Computed values

When monoclinic ordered Pb3Sn2S3Te0.5Se1.5 (space group Cm, No. 8) is calculated with r²SCAN (remark: doubtful: it includes the strain energy of another functional's geometry), the mixing energy relative to Pb3Sn2S3Se2 and Pb3Sn2S3Te2 in the R3m structure is 3.397 meV/atom.

We ran LDA on cubic NiCo7 (space group Fm-3m, No. 225) and found that its density of states within about 0.4 eV of the Fermi energy is 1.277 states/eV per atom, its spin polarization P close to the Fermi level is -40.52 % and its maximum site-projected spin moment is 1.571 Bohr magnetons.

When Cs2TlSb (space group Imm2) is calculated with PET-MAD-S 1.6 (machine-learned potential), the volume per atom is 44.6 Å³ per atom.

When monoclinic In2LiSr3 (space group P2/m, No. 10) is calculated with MACE-MPA-0 (machine-learned potential), the Voigt–Reuss–Hill shear modulus is 15.69 GPa, the Young's modulus (Voigt–Reuss–Hill average) is 38.29 GPa, the polycrystalline Poisson's ratio ν (Hill average) is 0.220, the longitudinal sound speed in the polycrystalline material is 3.315 km s⁻¹, the polycrystalline transverse sound velocity is 1.986 km s⁻¹ and the Debye temperature from elastic constants is 200.5 K.

We ran PET-OMat-S (machine-learned potential) on tetragonal ordered NbW0.5Mo0.5 (space group P4/mmm, No. 123) and found that its frequency of the lowest Γ-point optical mode (negative values denote imaginary frequencies) is 121.8 cm-1.

When Au-site In (In_Au) (site 3 of 4) in trigonal Ga3Au4Sb3 (space group P3m1, No. 156) (1 in 12) is calculated with HSE, the density of states within about 0.4 eV of the Fermi energy is 0.320 states/eV per atom.

When a neutral Hf vacancy (V_Hf) in tetragonal InZrHf2C (space group P4/mmm, No. 123) (30-atom cell) is calculated with HSEsol, the density of states within about 0.4 eV of the Fermi energy is 0.391 states/eV per atom.

When tetragonal Al8PtCu3Ti4 (space group I4/mmm, No. 139) is calculated with MACE-MPA-0 (machine-learned potential) (remark: doubtful: it relaxed to a cell whose proportions differ from the given one's by over 8%), the bulk modulus B is 134 GPa.

When the (110) surface of KBaSb (space group F-43m) (14.4 Å film) is calculated with HSE, the E_vac − E_VBM is 3.32 eV.

We ran r2SCAN+D3(BJ)+SOC on trigonal W3Ta3C2N4 (space group P3m1, No. 156) and found that its ΔH_f is -0.80 eV per atom.

We ran GGA-PBEsol on Pd-site Cu (Cu_Pd) (next to 4 Co, 5 Ni and 3 Pd) in monoclinic Ni3Pd3Co2 (space group Cm, No. 8) (1 in 9) and found that its energy of substitution is 0.07 eV.

When the (110) surface of Ti3CuZn2 (space group P4/mmm) (5.9 Å film) is calculated with r2SCAN+D3(BJ), the density of states within about 0.2 eV of the Fermi energy is 1.243 states/eV per atom.

When α-Sn (space group Fd-3m, No. 227) is calculated with r²SCAN, the density of states within about 0.4 eV of the Fermi energy is 0.054 states/eV per atom.

When the (11-20) trigonal ZnRhTi surface (space group P-3m1, No. 164) (6.5 Å film) is calculated with HSE (remark: doubtful: it includes the strain energy of another functional's geometry), the specific surface energy is 1.76 J/m².

When the (10-11) rhombohedral V4C3 surface (space group R-3m, No. 166) (12.5 Å film) is calculated with BLYP, the E_vac − E_F is 4.08 eV.

We ran GGA-PBEsol on Ga-site Zn (Zn_Ga) in rhombohedral Ga2CuPt4La (space group R-3m, No. 166) (12.5% Zn) and found that its density of states within about 0.4 eV of the Fermi energy is 0.430 states/eV per atom.

We ran r2SCAN+D3(BJ) on the (110) VLiSi2O6 pyroxene surface (12.5 Å film) and found that its magnetic moment per atom is 0.20 μB per atom.

Measurements on undoped Bi2MgO6 (P42/mnm) find an optical gap of 1.61 eV (diffuse reflectance). When Mg-site Ga (Ga_Mg) in trirutile-type Bi2MgO6 (1 in 4) is calculated with HSE, the computed max. energy gap near E_F is 0.555 eV and the computed gap between the highest occupied and lowest unoccupied levels is 0.000 eV.

When tetragonal AgCa2 (space group I4/mcm, No. 140) is calculated with PET-OMAD-S (machine-learned potential), the c44 is 15.68 GPa, the polycrystalline Poisson's ratio ν (Hill average) is 0.270, the longitudinal sound speed in the polycrystalline material is 3.810 km s⁻¹, the polycrystalline transverse sound velocity is 2.138 km s⁻¹ and the Debye temperature from elastic constants is 229.1 K.

We ran v2-sregTM on a neutral Pt vacancy (Vac_Pt) (site 1 of 4) in tetragonal AuPt9V2 (space group P4/mmm, No. 123) (24-atom cell) and found that its density of states within about 0.4 eV of the Fermi energy is 0.907 states/eV per atom, its spin polarization P close to the Fermi level is 27.37 % and its maximum site-projected spin moment is 0.657 Bohr magnetons.

We ran PBEsol+D3(BJ) on a neutral Br vacancy (V_Br) (site 3 of 3) in monoclinic Sr4SbBr5 (space group C2/m, No. 12) (30-atom cell) (remark: doubtful: a missing or small moment may come from starting with too little spin, or none) and found that its net μ_spin per cell is 0.000 Bohr magnetons and its maximum site-projected spin moment is 0.000 Bohr magnetons.

We ran HSEsol on the (010) surface of CsThS2F (space group P21/m) (10.4 Å film) and found that its computed E_g^dir is 2.853 eV.

When orthorhombic VWO4 (space group Pmn2_1, No. 31) is calculated with HSE, the computed energy gap is 0.00 eV.

We ran GGA-PBEsol on Si-site In (In_Si) (site 5 of 5) in trigonal Ni3PtSi5 (space group P3m1, No. 156) (1 in 20) and found that its energy of substitution is 1.58 eV.

We ran r2SCAN-L on the (010) orthorhombic Ga2CaSr2Ge2 surface (space group Immm, No. 71) (9.2 Å film) and found that its density of states within about 0.2 eV of the Fermi energy is 0.538 states/eV per atom.

We ran GGA-PBEsol on TaNiGa (space group P-62m) and found that its density of states within about 0.2 eV of the Fermi energy is 0.467 states/eV per atom, its Voigt–Reuss–Hill shear modulus is 90.59 GPa, its Young's modulus (Voigt–Reuss–Hill average) is 237.1 GPa, its c11 is 314.9 GPa, its c12 is 130.9 GPa and its c13 is 175.1 GPa.

When the (11-20) rhombohedral Cu5Co3 surface (space group R-3m, No. 166) (3.7 Å film) is calculated with GGA-PBEsol (remark: doubtful), the spin polarization P close to the Fermi level is -67.14 %.

We ran PBEsol+DMFT on Sb substituting for Ni in HNiOCl (space group Cm) (1 in 9) and found that its long-time d-shell moment in the paramagnet (maximum over sites) is 1.886 Bohr magnetons and its maximum instantaneous local moment of a d shell is 1.917 Bohr magnetons.

When Ga-site Ge (Ge_Ga) (site 3 of 4) in rhombohedral Ga3PSb2 (space group R3, No. 146) (1 in 24) is calculated with r²SCAN, the computed gap between the highest occupied and lowest unoccupied levels is 0.000 eV.

When a neutral S vacancy (V_S) (site 1 of 3) in a sheet of Bi5SbS3Te6 (30-atom cell, from the pure elements) is calculated with r²SCAN (remark: doubtful: the cells may differ in a second way, such as a distortion that only some of them made, so their differences needn't come from the stated change), the defect formation enthalpy ΔH_f is 1.51 eV.

When a neutral Te-on-S antisite in In2GeSTe2 (space group P3m1) (24-atom cell, from the pure elements) is calculated with LDA (remark: doubtful: it includes the strain energy of another functional's geometry), the defect formation enthalpy ΔH_f is 0.18 eV.

When the (010) orthorhombic TaZrCrC3 surface (space group Imm2, No. 44) (8.9 Å film) is calculated with HSE, the density of states within about 0.2 eV of the Fermi energy is 0.159 states/eV per atom, the spin polarization P close to the Fermi level is 11.05 % and the maximum site-projected spin moment is 2.622 Bohr magnetons.